Simulation summary

## tetragonal copper cadmium germanium selenide
r2SCAN+rVV10 results
heat of formation: -0.40 eV per atom

## PdSe (space group P42/m)
r2SCAN+rVV10 results
incompressibility: 109 GPa

## BiCdSbO$_6$ (space group #149)
HSE06 results
theoretical E$_g$ (direct): 2.70 eV
theoretical E$_g$^SOC: 2.38 eV
theoretical density: 7.38 g cm⁻³
E$_{hull}$ (compound itself excluded from the hull): 76 meV atom⁻¹

## FeCo$_6$Ge$_3$ (space group #11), (001) surface
RPBE results
RPBE ΔE$_{ads}$(*H): -0.15 eV
RPBE ΔE$_{ads}$(*N): 0.38 eV
RPBE adsorption energy of H relative to that of N: -0.52 eV